W4Ni3 (space group #8) was studied in WC (remark: doubtful: it includes the strain energy of another functional's geometry), where its energy of formation equals 0.20 eV per atom.
Within HISS, Nb6PtAg (space group Pm-3) is found to have a density of states within about 0.4 eV of the Fermi level of 0.796 states/eV per atom.
Within GAM, Va_Ge^{0} in a sheet of Ge6SnSe8 (30-atom cell, from the pure elements) (remark: doubtful: it includes the strain energy of another functional's geometry) is found to have a defect formation energy of -0.20 eV.
TaNi4Ga (space group #12) was studied in PBEsol, where its energy of formation equals -0.33 eV per atom.
Within r2SCAN, ordered ScSi0.25Ge0.75 (space group #8) is found to have a density of states within about 0.4 eV of the Fermi level of 0.477 states/eV per atom and an energy of mixing from ScSi and ScGe in the Cmcm structure of 4.800 meV/atom.
Within HSE06, Rh substituting for Ru in FeSi-type RuSi (space group P213) (1 in 16) (remark: doubtful) is found to have a net spin moment of the cell of 1 μB.
Within r²SCAN+D3(BJ), Va_S^{0} (next to 2 Mo and 1 Re) in Mo3ReS6Se2 (space group #25) (24-atom cell, from the pure elements) is found to have a defect formation energy of 2.16 eV.
The (110) face of HfMoO4 (space group #141) (3.5 Å film) was studied in N12, where its net moment equals 0.33 μB per atom.
Within r2SCAN, O_S (site 4 of 5) in Mo2Re2S5Te3 (space group #6) (1 in 10) (remark: doubtful: it includes the strain energy of another functional's geometry) is found to have a substitution energy of -0.78 eV.
Within HSE06, the (11-20) face of TiVN (space group #156) (7.2 Å film) is found to have a computed band gap of 0.00 eV.
Within r²SCAN+D3(BJ), ordered Hf0.75Zr0.25Se2 (space group #166) is found to have a mean electron mass of 0.40 electron masses.
NiZn2Al6 (space group #157) was studied in PBEsol, where its density of states within about 0.4 eV of the Fermi level equals 0.313 states/eV per atom.
Within PBEsol, Hg substituting for Ga in Fe5Ga2Si (space group I4/mmm) (25% Hg) is found to have a density of states within about 0.4 eV of the Fermi level of 1.069 states/eV per atom, a spin polarisation near the Fermi level of -28.56 %, a net spin moment of the cell of 15.35 μB and a largest spin moment on one atom of 2.443 μB.
Within GAM, the (11-20) face of GaAl3N2P2 (space group #156) (5.2 Å film) is found to have an electron affinity of 3.95 eV.
The (010) face of ordered AlP0.8As0.2 (space group #8) (7.8 Å film) was studied in TM (remark: doubtful: it includes the strain energy of another functional's geometry), where its surface energy equals 0.98 J/m².
Ag_Zn in CaCu2Zn2 (space group #139) (1 in 10) was studied in PBEsol, where its density of states within about 0.4 eV of the Fermi level equals 0.434 states/eV per atom.